Calculated properties

formula	space group	case	method	remark	result
Mo	Im3̄m, cubic	Bi substituting for Mo at a ⟨100⟩ edge dislocation, ⟨100⟩(011) slip system, dislocation line along ⟨011⟩, one defect every 8.9 Å along the dislocation	RPBE on PBEsol geometries	the same calculation in r2SCAN missed its lab check in other metals	binding energy to the dislocation (positive if they attract) 2.35 eV
Ge	Fd3̄m, cubic	iron interstitial at the 30° Shockley partial, Burgers vector 1/6⟨112⟩, line along ⟨110⟩, glide plane (111), core structure: glide set, with its core atoms paired along the line, one defect per 16.1 Å of line	HSE06 on r2SCAN geometries	the same calculation in r2SCAN missed its lab check in Si; an electronic state is unsure	binding energy to the dislocation (positive if they attract, Fermi level 0.11 eV above the valence band) 0.14 eV; binding energy to the dislocation (positive if they attract, Fermi level 0.61 eV above the valence band) 0.81 eV
InP	F-43m	In vacancy at the In core of the perfect 60° dislocation, Burgers vector 1/2⟨110⟩, line along ⟨110⟩, glide plane (111), core structure: glide set, with a 5/7 ring and a single period, one defect per 16.7 Å of line	DFT (r2SCAN)	this method missed its lab check in Si; includes the potential of a charged line, which depends on the cell; a neighbour fills the vacancy at the core or in the bulk	binding energy to the dislocation (positive if they attract, Fermi level at mid-gap, charge -1 at the core and +1 in the bulk) 2.13 eV; binding energy to the dislocation (positive if they attract, charge +1) 1.77 eV
Zr	P6₃/mmc, hexagonal	Ru_Zr at an edge ⟨a⟩ dislocation with a prismatic glide plane, b = 1/3⟨11-20⟩, line direction [0001], slip plane (11̄00), one defect per 10.2 Å of dislocation line	DFT (PBEsol)	the same calculation in r2SCAN missed its lab check in other metals	binding energy to the dislocation (positive if they attract) 1.22 eV
SiC	P6₃mc, hexagonal	lithium interstitial at the 30-degree Si-core basal-plane Shockley partial, 4H polytype, Burgers vector 1/3⟨1-100⟩, line along ⟨11-20⟩, glide plane (0001), core structure: glide set, with its core atoms paired along the line, one defect per 12.3 Å of line	HSE06 on r2SCAN geometries	the same calculation in r2SCAN missed its lab check in Si	binding energy to the dislocation (positive if they attract, charge +1) 0.84 eV
CdTe	F-43m	Al on Cd's site at the Cd core of the Frank partial of interstitial type, Burgers vector 1/3⟨111⟩, line along ⟨110⟩, fault plane (111), lowest core structure found, one defect per 18.5 Å of line	HSE06 on r2SCAN geometries	the same calculation in r2SCAN missed its lab check in Si; includes the potential of a charged line, which depends on the cell	binding energy to the dislocation (positive if they attract, Fermi level 0.93 eV above the valence band) 0.56 eV; binding energy to the dislocation (positive if they attract, Fermi level 1.49 eV above the valence band) 0.56 eV
AlAs	F4̄3m, cubic	V_Al defect at the 30° Shockley partial with Al core, Burgers vector 1/6⟨112⟩, line along ⟨110⟩, glide plane (111), core structure: glide set, with its core atoms paired along the line, one defect per 16.1 Å of line	DFT (r2SCAN)	this method missed its lab check in Si; the core shifts or is rebuilt, so it depends on the defects' spacing; includes the potential of a charged line, which depends on the cell	binding energy to the dislocation (positive if they attract, Fermi level 0.69 eV above the valence band) 3.14 eV; binding energy to the dislocation (positive if they attract, Fermi level 1.4 eV above the valence band) 1.56 eV
AlSb	F4̄3m, cubic	Al-site Si at the 30° Sb-core Shockley partial, Burgers vector 1/6⟨112⟩, line along ⟨110⟩, glide plane (111), core structure: glide set, with its core atoms paired along the line, one defect per 17.5 Å of line	DFT (r2SCAN)	this method missed its lab check in Si; the core shifts or is rebuilt, so it depends on the defects' spacing; includes the potential of a charged line, which depends on the cell	binding energy to the dislocation (positive if they attract, Fermi level at mid-gap, charge -1 at the core and +1 in the bulk) 0.51 eV; binding energy to the dislocation (positive if they attract, charge +1) 0.06 eV; binding energy to the dislocation (positive if they attract, charge -1) 1.61 eV
GaN	P6₃mc, hexagonal	Co_Ga at the perfect basal screw dislocation, Burgers vector 1/3⟨11-20⟩, line along ⟨11-20⟩, core structure: shuffle set, in the middle of a six-membered ring, one defect per 12.7 Å of line	DFT (r2SCAN)	this method missed its lab check in Si	binding energy to the dislocation (positive if they attract, Fermi level 0.16 eV above the valence band) 0.79 eV; binding energy to the dislocation (positive if they attract, Fermi level 2.15 eV above the valence band) 0.69 eV
ZnTe	F-43m	interstitial Na at the Te core of the 30° Shockley partial, Burgers vector 1/6⟨112⟩, line along ⟨110⟩, glide plane (111), lowest core structure found, one defect per 17.3 Å of line	HSE06 on r2SCAN geometries	the same calculation in r2SCAN missed its lab check in Si; includes the potential of a charged line, which depends on the cell	binding energy to the dislocation (positive if they attract, Fermi level 0.5 eV above the valence band) 1.33 eV; binding energy to the dislocation (positive if they attract, Fermi level 2.08 eV above the valence band) 0.96 eV
GaAs	F4̄3m, cubic	Ni interstitial at the Ga-core Lomer dislocation, Burgers vector 1/2⟨110⟩, line along ⟨110⟩, glide plane (001), core structure: 5/7 ring, one defect per 16.0 Å of line	dielectric-dependent r2SCAN hybrid on r2SCAN geometries	the same calculation in r2SCAN missed its lab check in Si; may be much too strong, as the cell's other dislocations add to the shear; includes the potential of a charged line, which depends on the cell; the crystal between the cell's cores is strongly sheared	binding energy to the dislocation (positive if they attract, Fermi level 47% of the way up the gap, charge +1 at the core and 0 in the bulk) 0.59 eV
Pd	Fm3̄m, cubic	substitutional Sn on the Pd site at the 1/2⟨110⟩ edge dislocation, b = 1/2⟨110⟩, ξ ∥ ⟨112⟩, (111) glide plane, defect repeated periodically every 9.5 Å along the line	RPBE on PBEsol geometries	the same calculation in r2SCAN missed its lab check in other metals	binding energy to the dislocation (positive if they attract) 0.12 eV
AlN	P6₃mc, hexagonal	C interstitial at the a+c mixed threading dislocation core, Burgers vector b = 1/3⟨11-23⟩, ξ ∥ [0001], glide plane (11̄00), most stable core structure found, defect spacing of 10.0 Å along the dislocation line	DFT (r2SCAN)	this method missed its lab check in Si; may not be converged with the cell's size	binding energy to the dislocation (positive if they attract, Fermi level 0.9 eV above the valence band) 5.41 eV; binding energy to the dislocation (positive if they attract, Fermi level 3.58 eV above the valence band) 6.01 eV
Si	Fd3̄m, cubic	substitutional Hf on the Si site at a perfect 60° dislocation, Burgers vector 1/2⟨110⟩, line along ⟨110⟩, glide plane (111), core structure: glide set, with a 5/7 ring and its core atoms paired along the line, one defect per 15.4 Å of line	HSE06 on r2SCAN geometries	the same calculation in r2SCAN missed its lab check	binding energy to the dislocation (positive if they attract, charge 0) 1.48 eV
C	Fd3̄m, cubic	Si dopant at an C lattice site, 1/2⟨110⟩{001} Lomer edge dislocation,, Burgers vector 1/2⟨110⟩, line along ⟨110⟩, glide plane (001), core structure: 5/7 ring, one defect per 10.1 Å of line	DFT (r2SCAN)	this method missed its lab check in Si; the crystal between the cell's cores is strongly sheared	binding energy to the dislocation (positive if they attract, Fermi level 0.05 eV above the valence band) 4.44 eV; binding energy to the dislocation (positive if they attract, Fermi level 3.5 eV above the valence band) 4.44 eV
GaP	F-43m	Ga vacancy at the P core of the 30° Shockley partial, Burgers vector 1/6⟨112⟩, line along ⟨110⟩, glide plane (111), core structure: glide set, with its core atoms paired along the line, one defect per 15.4 Å of line	dielectric-dependent r2SCAN hybrid on r2SCAN geometries	the same calculation in r2SCAN missed its lab check in Si; includes the potential of a charged line, which depends on the cell; a neighbour fills the vacancy at the core or in the bulk	binding energy to the dislocation (positive if they attract, Fermi level at mid-gap, charge -1 at the core and -2 in the bulk) 1.19 eV
Au	Fm-3m	Zr on Au's site at the 1/2⟨110⟩ 60° dislocation, Burgers vector 1/2⟨110⟩, line along ⟨110⟩, glide plane (111), one defect per 8.7 Å of line	RPBE on PBEsol geometries	the same calculation in r2SCAN missed its lab check in other metals	binding energy to the dislocation (positive if they attract) -0.04 eV
Cu	Fm3̄m, cubic	niobium replacing copper at the 60-degree (1/2)⟨110⟩ dislocation, b = 1/2⟨110⟩, ξ ∥ ⟨110⟩, (111) glide plane, defect repeated periodically every 7.6 Å along the line	r2SCAN on PBEsol geometries	this method missed its lab check	binding energy to the dislocation (positive if they attract) 0.31 eV
BAs	F4̄3m, cubic	substitutional N on the As site at the As-core 90° Shockley partial, Burgers vector 1/6⟨112⟩, line along ⟨110⟩, glide plane (111), core structure: glide set, with the double-period reconstruction, one defect per 13.5 Å of line	DFT (r2SCAN)	this method missed its lab check in Si; includes the potential of a charged line, which depends on the cell	binding energy to the dislocation (positive if they attract, Fermi level 0.11 eV above the valence band) 1.76 eV; binding energy to the dislocation (positive if they attract, Fermi level 0.54 eV above the valence band) 2.62 eV
ZnO	P6₃mc, hexagonal	substitutional Al on the Zn site at a mixed-type threading dislocation with b = a + c, Burgers vector b = 1/3⟨11-23⟩, ξ ∥ [0001], glide plane (11̄00), most stable core structure found, defect spacing of 10.4 Å along the dislocation line	HSE06 on r2SCAN geometries	the same calculation in r2SCAN missed its lab check in Si; the core shifts or is rebuilt, so it depends on the defects' spacing; may not be converged with the cell's size	binding energy to the dislocation (positive if they attract, charge +1) 0.49 eV
Ta	Im3̄m, cubic	substitutional Sb on the Ta site at the 1/2⟨111⟩ edge dislocation, b = 1/2⟨111⟩, ξ ∥ ⟨112⟩, (110) glide plane, defect repeated periodically every 8.0 Å along the line	DFT (PBEsol)	the same calculation in r2SCAN missed its lab check	binding energy to the dislocation (positive if they attract) 0.27 eV
GaSb	F4̄3m, cubic	interstitial Be at the core of the 30° Shockley partial dislocation with Ga core atoms, Burgers vector 1/6⟨112⟩, line along ⟨110⟩, glide plane (111), core structure: glide set, with its core atoms paired along the line, one defect per 17.3 Å of line	dielectric-dependent r2SCAN hybrid on r2SCAN geometries	the same calculation in r2SCAN missed its lab check in Si; an electronic state is unsure	binding energy to the dislocation (positive if they attract, charge 0) 0.77 eV